Calculated properties

* electron-induced loss of a singly charged chlorine cation from gas-phase NbF₃Cl₂ leaving neutral NbF₃Cl and 2 free electrons: CCSD(T)//ωB97X-D3(BJ) (remark: not checked against measurements) thermodynamic threshold (T = 0 K) 16.36 eV
* V_O with 2 added H near the a-SiO₂/a-InGaZnO₄ interface, depth in a-InGaZnO₄ = 3.1 Å, relative to interface 2: DFT (r2SCAN) (remark: one site in one model; a lower structure may be missing; the passivant doesn't stay bonded at the defect; an unsure charge correction; not checked against measurements) total binding energy with respect to 2 isolated H atoms (positive = stable), Fermi level at the a-InGaZnO₄ valence band edge 8.67 eV, E_bind(2 H) referenced to free atoms, positive for binding, at E_F = midgap of a-InGaZnO₄ 7.16 eV
* amorphous indium gallium zinc oxide with an atomic ratio of In:Ga:Zn = 2:3:1, O atom (bonded to 1 In and 2 Ga; 3.49 Å from the defect) at an O vacancy (charge 0; the missing O was bonded to 1 In and 2 Ga; nearest metals In at 1.6 Å, Ga at 1.8 Å, Ga at 2.1 Å, In at 2.9 Å and In at 3.6 Å): DFT (r2SCAN) (remark: such values missed their lab check; a learned potential made the glass) NQCC C_Q for ¹⁷O -3.37 MHz, quadrupolar asymmetry parameter η_Q 0.87
* amorphous In-Ga-Zn oxide (In:Ga:Zn = 1:1:2), O atom (bonded to 2 Ga and 1 Zn; 2.65 Å from the defect) at an O vacancy with one H 3.1 Å away (charge -1; as H on metal; the missing O was bonded to 2 Ga and 1 Zn; the metals nearest to the vacant site are In at 1.8 Å, Zn at 2.1 Å, Ga at 2.7 Å, In at 3.0 Å and Ga at 3.1 Å): HSE06 on r2SCAN geometries (remark: such values missed their lab check; a learned potential made the glass; it may ionize in a larger cell; metals trap two of the electrons, and in HSE06 such forms are almost never as stable as charge +1) NQCC C_Q for ¹⁷O -3.87 MHz